Computed values

We ran rev-vdW-DF2 on the dissociation of adsorbed SiBr$_2$I$_2$ into adsorbed SiBrI$_2$ and Br on Si/Ti-terminated C54 TiSi$_2$(131) (a < b < c setting) (remark: it probably has a faster way to split; an earlier saddle may be higher; a reactant or product has no intact minimum) and found that its Si-Br bond length in the transition state (breaking bond) is 3.73 Å, its absolute value of the transition-state imaginary frequency, frozen slab is 31 cm^-1 and its net Bader charge of the adsorbate at the transition state is -1.13 e.